Computed values

Q: What does DFT-r2SCAN give for YNb$_2$O$_6$ (C2/m)?
A: The density is 5.03 g/cm³, the energy above competing phases is 98 meV/atom, the cohesive energy is 6.92 eV/atom and the states at Fermi level is 0.17 per eV per atom.